First-principles data

formula; symmetry; case; functional; remark; result
CS14; R-3m; at 4.5 GPa; PBEsol+D3(BJ); -; lowest zone-centre optic mode frequency (negative when imaginary) 39.98 cm^-1
CaO₆PbSe; P312; -; SevenNet-l3i5 (machine-learned potential); -; lowest zone-centre optic mode frequency (negative when imaginary) 74.54 cm^-1
AlPd₅; Pmmn; -; PBEsol; -; lowest zone-centre optic mode frequency (negative when imaginary) 39.45 cm^-1
CaI₂O₂Sr₂; C2/m; -; MACE-MPA-0 (machine-learned potential); -; lowest zone-centre optic mode frequency (negative when imaginary) 53.27 cm^-1
Br₅ClCs₂Zr; I4mm; -; PET-OMat-S (machine-learned potential); -; lowest zone-centre optic mode frequency (negative when imaginary) 13.98 cm^-1
ordered Mg₀.₅Zn₀.₅Se₀.₅Te₀.₅; R3m; -; vdW-DF3-opt1; -; lowest zone-centre optic mode frequency (negative when imaginary) 39.41 cm^-1
C₂H₆Hg₂O₆S₂; C2/c; under 6 GPa pressure; r²SCAN+D3(BJ); -; lowest zone-centre optic mode frequency (negative when imaginary) 26.17 cm^-1
Pb₃Y; Pm3̄m; -; rev-vdW-DF2; -; lowest zone-centre optic mode frequency (negative when imaginary) 62.16 cm^-1
Ta3W3Ti2; Immm; -; EAM (force field); -; lowest zone-centre optic mode frequency (negative when imaginary) 56.94 cm^-1
Cu₃Pt; Pm3̄m; -; PBEsol; -; lowest zone-centre optic mode frequency (negative when imaginary) 143.8 cm^-1
Mg₂S₅Se₂Zn₅; Cm; -; PET-OMat-S (machine-learned potential); -; lowest zone-centre optic mode frequency (negative when imaginary) 58.78 cm^-1
AuCMnSc₂; P4/mmm; -; LDA; "not the ground state; doubtful"; lowest zone-centre optic mode frequency (negative when imaginary) 95.88 cm^-1
Co₂TaY₂; Immm; -; SevenNet-0 (machine-learned potential); -; lowest zone-centre optic mode frequency (negative when imaginary) 90.22 cm^-1
Pb2Zn3SeTe4; Immm; -; SevenNet-0 (machine-learned potential); -; lowest zone-centre optic mode frequency (negative when imaginary) -102.6 cm^-1
Gd₃In₅O₁₂; Ia3̄d; -; r²SCAN; -; lowest zone-centre optic mode frequency (negative when imaginary) 62.72 cm^-1
Ca₄CdPb₂; R3̄m; -; PET-MAD-S 1.6 (machine-learned potential); -; lowest zone-centre optic mode frequency (negative when imaginary) 50.48 cm^-1
MgSn3N4; Pm-3m; -; vdW-DF-cx; -; lowest zone-centre optic mode frequency (negative when imaginary) 103.0 cm^-1
CoIrRhV; Pmmm; -; PBEsol; -; lowest zone-centre optic mode frequency (negative when imaginary) 134.5 cm^-1
Bi₂O₁₀Te₃; C2/c; -; MACE-MPA-0 (machine-learned potential); doubtful: it relaxed to a cell whose proportions differ from the given one's by over 8%; lowest zone-centre optic mode frequency (negative when imaginary) 33.83 cm^-1
Ag5Cu3; P2/m; -; EAM (force field); -; lowest zone-centre optic mode frequency (negative when imaginary) 55.45 cm^-1
Ir₂Si₂Zr; I4/mmm; -; SevenNet-l3i5 (machine-learned potential); -; lowest zone-centre optic mode frequency (negative when imaginary) 81.45 cm^-1
I₆SnTl₂; Fm3̄m; -; PBEsol; -; lowest zone-centre optic mode frequency (negative when imaginary) -37.27 cm^-1
Cl₄I₂K₂Sn; I4/mmm; -; PBEsol; -; "lowest zone-centre optic mode frequency (negative when imaginary) -51.37 cm^-1; strong-absorption edge at α = 10 × 10⁴ cm⁻¹ 4.909 eV; reflectance at 589 nm 13.37 %; n(589 nm) 2.136; optical extinction coefficient at a wavelength of 589 nm 0.168; n(193 nm) 1.958"
Mo3NP; Cmcm; -; PBEsol; -; lowest zone-centre optic mode frequency (negative when imaginary) -93.48 cm^-1